Simulation summary

Ba₂AgAu₃As₄ [P-4m2, #115] / r2SCAN (remark: metallic, and in good metals electrons carry most of the heat) / bulk over shear modulus 2.85 / longitudinal sound speed 3.46 km/s / transverse sound speed 1.69 km/s / mean sound speed 1.90 km/s / Debye temperature 198 K / minimum lattice thermal conductivity 0.47 W/(m K)
barium metaphosphate [P2₁/c, #14] / r2SCAN / shear modulus 25.8 GPa / Young's modulus 67.5 GPa / Poisson ratio 0.31 / density 3.88 g/cm³ / hydrostatic bulk modulus 57.2 GPa / universal anisotropy index 0.81; vs measured: BaP2O6 (amorphous): density = 3.66 g/cm³ (melt-quenched glass)
Ti₃V₃Sb₂ [R32, #155] / r2SCAN / mean Bader basin volume (Ti) 11.9 Å³ / mean Bader basin volume (V) 14.6 Å³ / mean Bader basin volume (Sb) 25.8 Å³
Ba₉Sn₃N₂ [P-3m1, #164] / r2SCAN / sunlight absorbed by an opaque piece 60 % / daylight through a 10 nm film 31 % / width of hyperbolic range 0.00 eV / mean interband ε2 from 800 to 2500 nm 10
BaCaGa₄O₈ [Imm2, #44] / GW (G0W0@r2SCAN) / calculated least direct gap 5.81 eV / quasiparticle weight at valence top 0.78 / quasiparticle weight at conduction bottom 0.84 / calculated band gap with spin-orbit coupling 5.81 eV / calculated least direct gap with spin-orbit coupling 5.81 eV
Ba₂LaNbO₆ [C2/m, #12] / r2SCAN / elastic constant (C11) 213 GPa / elastic constant (C12) 71.9 GPa / elastic constant (C13) 99.7 GPa / elastic constant (C22) 200 GPa / elastic constant (C23) 106 GPa / elastic constant (C33) 204 GPa
Ni₆Ge₂H [Fm-3m, #225] / r2SCAN / colour CIELAB (L*) 84 / colour CIELAB (a*) 2 / colour CIELAB (b*) 9 / colour CIELAB (C*) 9
Zn3Ga7 [C2/m] / r2SCAN / width of hyperbolic range 0.00 eV / mean interband ε2 from 800 to 2500 nm 60